Simulation summary

At the r2SCAN meta-GGA level, Np2Ni2In (P4/mbm, No. 127) shows a n(Np 6d) per atom summed over filled states of 2.7, a DOS-weighted average of E − EF over occupied Np 6d states of -2.48 eV, a n(Np 5f) per atom summed over filled states of 4.1, a DOS-weighted average of E − EF over occupied Np 5f states of -0.92 eV, a n(Ni 3d) per atom summed over filled states of 8.8 and a DOS-weighted average of E − EF over occupied Ni 3d states of -2.09 eV.
According to r2SCAN meta-GGA, Ti3GaC (C2/m) has a n(C 2p) per atom summed over filled states of 3.4 and a DOS-weighted average of E − EF over occupied C 2p states of -3.47 eV.
At the r2SCAN meta-GGA level, NbFeRu2 (Fm-3m) shows a n(Nb 4d) per atom summed over filled states of 4.1, a DOS-weighted average of E − EF over occupied Nb 4d states of -3.30 eV, a n(Fe 3d) per atom summed over filled states of 6.3, a DOS-weighted average of E − EF over occupied Fe 3d states of -3.98 eV, a n(Ru 4d) per atom summed over filled states of 7.4 and a DOS-weighted average of E − EF over occupied Ru 4d states of -2.89 eV.
According to r2SCAN meta-GGA, La3Ru2Ge7 (Cmmm) has a n(La 5d) per atom summed over filled states of 2.2, a DOS-weighted average of E − EF over occupied La 5d states of -2.72 eV, a n(La 4f) per atom summed over filled states of 0.2, a DOS-weighted average of E − EF over occupied La 4f states of -1.64 eV, a n(Ru 4d) per atom summed over filled states of 7.4 and a DOS-weighted average of E − EF over occupied Ru 4d states of -2.58 eV.